r2SCAN run on CdHg3Zn2Te6 (space group Pm), Cl-for-Te substitution (site 3 of 6), 1 out of 12 finished: lattice constant a = 7.971 Å, unit-cell edge length b = 4.525 Å, c lattice constant = 11.19 Å, mean distance between the dopant and its 4 nearest neighbours = 3.134 Å, relative change in volume per atom = 1.964 %
r2SCAN+rVV10 run on ordered Mg0.4Zn0.6S0.8Te0.2(11-20) surface (space group R3m), 5.9 Å thick layer (remark: doubtful: it includes the strain energy of another functional's geometry) finished: surface energy σ = 0.52 J m-2
PBEsol run on Y3SnC (space group Pm-3m), In substituting for Sn, 1 in 8 finished: energy of substitution = 0.52 eV
PBEsol run on ordered Hf0.5Zr1.5Pd (space group P4mm), Zn-for-Pd substitution (next to 8 Zr), 1 out of 8 finished: mean density of states in a window of roughly ±0.4 eV centred on E_F = 0.716 states/eV per atom